Calculations on BiCoGaO6 in P42nm with r²SCAN+U+rVV10 yield a maximum local moment m_max of 0.93 μB, a volume magnetization μ0M of 0.00 T and an energy gain of the FM state over the most stable alternative spin configuration of -5 meV per magnetic atom.
With DFT-r2SCAN, we obtain for Co6Pd2C in P4/mmm a maximum local moment m_max of 2.22 μB, a volume magnetization μ0M of 0.00 T, a modulus of the electron spin polarization P(EF) of 0.00 % and an energy gain of the FM state over the most stable alternative spin configuration of -21 meV per magnetic atom.
Calculations on Ca2Ni7 in #166 with DFT-r2SCAN (remark: the magnetic order is undecided) yield a maximum local moment m_max of 0.61 μB, a volume magnetization μ0M of 0.28 T, a modulus of the electron spin polarization P(EF) of 56 % and an energy gain of the FM state over the most stable alternative spin configuration of 4 meV per magnetic atom.
With DFT-r2SCAN, we obtain for Mo3Fe in #223 a maximum local moment m_max of 2.89 μB, a volume magnetization μ0M of 0.00 T, a modulus of the electron spin polarization P(EF) of 0.00 % and an energy gain of the FM state over the most stable alternative spin configuration of -99 meV per magnetic atom.
Calculations on V3Ni2N in P4132 with DFT-r2SCAN (remark: the magnetic order is undecided) yield a maximum local moment m_max of 0.19 μB, a volume magnetization μ0M of 0.00 T, a modulus of the electron spin polarization P(EF) of 0.00 % and an energy gain of the FM state over the most stable alternative spin configuration of 0.0 meV per magnetic atom.
Calculations on Ba5CAs2 in #2 with DFT-r2SCAN (remark: the magnetic order is undecided) yield a maximum local moment m_max of 0.07 μB, a volume magnetization μ0M of 0.00 T and a modulus of the electron spin polarization P(EF) of 0.00 %.
Calculations on Cr2RuS5 in Cm with r²SCAN+rVV10 yield a maximum local moment m_max of 2.69 μB, a volume magnetization μ0M of 0.13 T and an energy gain of the FM state over the most stable alternative spin configuration of -66 meV per magnetic atom.
With DFT-r2SCAN, we obtain for YV6W in #139 a maximum local moment m_max of 1.56 μB, a volume magnetization μ0M of 0.00 T, a modulus of the electron spin polarization P(EF) of 0.00 % and an energy gain of the FM state over the most stable alternative spin configuration of -55 meV per magnetic atom.